Calculations on the reaction Ni(PF3)2* + PF3(g) → Ni(PF3)3* at the added Ni atom (originally bonded to 3 Ni) on Ni(111) with a single adatom (1.30 nm² supercell) with rev-vdW-DF2//r2SCAN+rVV10 (remark: not checked against measurements; a state may be metastable) yield a reaction energy of the ligand's uptake of -1.04 eV. With rev-vdW-DF2//r2SCAN+rVV10, we obtain for the reaction Zr* + F* + Ga(NMe2)3(g) → Zr(NMe2)* + GaF(NMe2)2(g) at a top Zr atom (originally bonded to 6 F) on glassy ZrF4 (1.39 nm² supercell) (remark: not checked against measurements; one site of one small amorphous model) a reaction energy of the ligand's uptake of 0.03 eV. Calculations on the reaction Sn(NH3)* + NH3(g) → Sn(NH3)2* at a top Sn atom (originally bonded to 5 O and 1 F) on fluorinated rutile SnO2(110) surface with F coverage of 9.3 nm⁻² (1.29 nm² supercell) with r2SCAN+rVV10 (remark: not checked against measurements; a state may be metastable; sensitive to the slab's thickness) yield a reaction energy of the ligand's uptake of 0.46 eV. Calculations on the reaction Zn(OH)* + F* + H2O(g) → Zn(OH)2* + HF(g) at a top Zn atom (originally bonded to 5 F) on (110) ZnF2 surface (1.65 nm² supercell) with ωB97M-V//r2SCAN+rVV10 (remark: not checked against measurements) yield a reaction energy of the ligand's uptake of 0.15 eV. With rev-vdW-DF2//r2SCAN+rVV10, we obtain for the reaction Pb(CH3)* + F* + CH4(g) → Pb(CH3)2* + HF(g) at a top Pb atom (originally bonded to 7 F) on β-PbF2 (111) surface (1.35 nm² supercell) (remark: not checked against measurements; may include a rearrangement of the surface) a reaction energy of the ligand's uptake of 1.82 eV. With r2SCAN+rVV10, we obtain for the reaction Ti* + NH3(g) → Ti(NH3)* at a top Ti atom (originally bonded to 4 O and 2 F) on fluorinated anatase TiO2 (101) slab with 10.3 F atoms per square nanometre (1.16 nm² supercell) (remark: not checked against measurements) a reaction energy of the ligand's uptake of -0.77 eV. With RPBE//r2SCAN+rVV10, we obtain for the reaction Hf(OCH3)2* + F* + Si(CH3)3(OCH3)(g) → Hf(OCH3)3* + SiF(CH3)3(g) at a top Hf atom (originally bonded to 6 F) on glassy HfF4 (1.39 nm² supercell) (remark: not checked against measurements; one site of one small amorphous model) a reaction energy of the ligand's uptake of -0.10 eV. With ωB97M-V//r2SCAN+rVV10, we obtain for the reaction Al(PMe3)* + PMe3(g) → Al(PMe3)2* at a top Al atom (originally bonded to 6 F) on six-coordinate site of α-AlF3(01-12) (1.92 nm² supercell) (remark: not checked against measurements; a state may be metastable) a reaction energy of the ligand's uptake of 0.73 eV. Calculations on the reaction YCl3(THF)* + THF(g) → YCl3(THF)2* at a top Y atom (originally bonded to 5 O) on bare (111) facet of bixbyite-structured Y2O3 (1.94 nm² supercell) with ωB97M-V//r2SCAN+rVV10 (remark: not checked against measurements; a state may be metastable) yield a reaction energy of the ligand's uptake of -0.66 eV. With RPBE//r2SCAN+rVV10, we obtain for the reaction Sc(HCOO)2* + F* + HCOOH(g) → Sc(HCOO)3* + HF(g) at a top Sc atom (originally bonded to 6 F) on sixfold-coordinated site on ScF3(100) (1.62 nm² supercell) (remark: not checked against measurements; a state may be metastable) a reaction energy of the ligand's uptake of 0.69 eV. Calculations on the reaction Hf(OiPr)* + Cl* + iPrOH(g) → Hf(OiPr)2* + HCl(g) at a top Hf atom (originally bonded to 4 O and 3 Cl) on chlorinated monoclinic HfO2(-111) surface at a Cl coverage of 9.2 nm⁻² (1.31 nm² supercell) with RPBE//r2SCAN+rVV10 (remark: not checked against measurements; a state may be metastable; includes the strain of a crowded layer; may include a rearrangement of the surface) yield a reaction energy of the ligand's uptake of 0.19 eV. Calculations on the reaction Zr(PEt3)* + PEt3(g) → Zr(PEt3)2* at a top Zr atom (originally bonded to 6 F; already out on the surface, 6.4 Å from its lattice site) on F-terminated m-ZrO2(-111) (18.0 F nm⁻²) (surface: rebuilt, cell area: 1.33 nm²) with rev-vdW-DF2//r2SCAN+rVV10 (remark: not checked against measurements; a state may be metastable; crowded by its periodic images; the surface has many rebuilt forms, and lower ones may exist; the surface is metastable, as it has a lower form) yield a reaction energy of the ligand's uptake of -1.44 eV. Calculations on the reaction Mn* + Cl* + H(Me2amd)(g) → Mn(Me2amd)* + HCl(g) (Me2amd = N,N'-dimethylacetamidinate) at a top Mn atom (originally bonded to 5 Cl) on MnCl2(10-14) (1.58 nm² cell) with RPBE//r2SCAN+rVV10 (remark: not checked against measurements) yield a reaction energy of the ligand's uptake of 0.95 eV. Calculations on the reaction ZrH* + F* + H2(g) → ZrH2* + HF(g) at a top Zr atom (originally bonded to 6 F) on β-ZrF4 (-111) surface (1.80 nm² supercell) with r2SCAN+rVV10 (remark: not checked against measurements) yield a reaction energy of the ligand's uptake of 2.12 eV. Calculations on the reaction Co(PEt3)* + PEt3(g) → Co(PEt3)2* at the added Co atom (originally bonded to 4 Cl) on CoCl2(10-14) with a single CoCl2 unit added (1.49 nm² supercell) with ωB97M-V//r2SCAN+rVV10 (remark: not checked against measurements; another spin state is close in energy) yield a reaction energy of the ligand's uptake of -1.34 eV. Calculations on the reaction Hf(CO)* + CO(g) → Hf(CO)2* at a top Hf atom (originally bonded to 6 F) on glassy HfOF2 (1.39 nm² supercell) with ωB97M-V//r2SCAN+rVV10 (remark: not checked against measurements; a state may be metastable; one site of one small amorphous model) yield a reaction energy of the ligand's uptake of -0.26 eV. With ωB97M-V//r2SCAN+rVV10, we obtain for the reaction Cu* + Cl* + Hacac(g) → Cu(acac)* + HCl(g) at a top Cu atom (originally bonded to 3 Cl) on (110) CuCl surface (1.60 nm² supercell) (remark: not checked against measurements; the whole slab distorted, so it may not be the real surface) a reaction energy of the ligand's uptake of 0.73 eV. With r2SCAN+rVV10, we obtain for the reaction Cd(NMe2)* + F* + Ga(NMe2)3(g) → Cd(NMe2)2* + GaF(NMe2)2(g) at a top Cd atom (originally bonded to 7 F) on (111) CdF2 surface (1.50 nm² supercell) (remark: not checked against measurements; a state may be metastable) a reaction energy of the ligand's uptake of 0.41 eV. Calculations on the reaction W* + CO(g) → W(CO)* at the added W atom (originally bonded to 4 W) on W(110) with an adatom (1.77 nm² cell) with rev-vdW-DF2//r2SCAN+rVV10 (remark: not checked against measurements; a state may be metastable) yield a reaction energy of the ligand's uptake of -2.15 eV. Calculations on the reaction Al* + F* + SiI4(g) → AlI* + SiFI3(g) at a top Al atom (originally bonded to 3 F and 3 O) on F-terminated α-Al2O3(0001) (10.2 F/nm²) (surface: rebuilt, cell area: 1.37 nm²) with rev-vdW-DF2//r2SCAN+rVV10 (remark: not checked against measurements; the surface has many rebuilt forms, and lower ones may exist) yield a reaction energy of the ligand's uptake of -0.49 eV. With ωB97M-V//r2SCAN+rVV10, we obtain for the reaction Ga(tfac)2* + F* + Htfac(g) → Ga(tfac)3* + HF(g) (tfac = trifluoroacetylacetonate) at a top Ga atom (originally bonded to 5 F) on GaF3(01-12) at its fivefold site (2.01 nm² supercell) (remark: not checked against measurements; a state may be metastable) a reaction energy of the ligand's uptake of 0.88 eV. With HSE06-D3(BJ)//r2SCAN+rVV10, we obtain for the reaction Mg* + F* + HCl(g) → MgCl* + HF(g) at a top Mg atom (originally bonded to 3 O and 3 F) on fluorinated MgO(111), with 13.1 F per nm² (1.22 nm² supercell) (remark: not checked against measurements) a reaction energy of the ligand's uptake of 0.51 eV. Calculations on the reaction Fe* + Cl* + Hhfac(g) → Fe(hfac)* + HCl(g) at a top Fe atom (originally bonded to 5 Cl) on FeCl2(10-14) (1.50 nm² cell) with RPBE//r2SCAN+rVV10 (remark: not checked against measurements; its electronic state is in doubt) yield a reaction energy of the ligand's uptake of 0.86 eV. Calculations on the reaction Ga(acac)* + Cl* + Hacac(g) → Ga(acac)2* + HCl(g) at a top Ga atom (originally bonded to 3 N and 2 Cl) on (0001) surface of GaN with an Cl : top-Ga ratio of 3 : 4 (1.05 nm² supercell) with HSE06-D3(BJ)//r2SCAN+rVV10 (remark: not checked against measurements; a state may be metastable; the polar slab has an unscreened field) yield a reaction energy of the ligand's uptake of 2.89 eV.